r2SCAN+rVV10 gives the (100) surface of CaPbO3 [Pnma] (5.9 Å film) a valence band maximum below the vacuum level of 6.05 eV.
DFT-r2SCAN predicts that the (001) face of orthorhombic Cd1 Pb2 S3 [Cmcm, no. 63] (5.8-Å-thick slab) has a surface energy of 0.15 J/m2.
EAM (force field) predicts that the (10-10) face of hexagonal Ag5 Pt1 [P-62m, no. 189] (4.3-Å-thick slab) has a surface energy of 1.17 J/m2.
DFT-r2SCAN gives a (0001) film of Al4 Ir2 Mn1 (~13 Å thick, indexed on the ordered crystal's axes, outermost Al replaced by Ga) a calculated bandgap energy of 0.00 eV.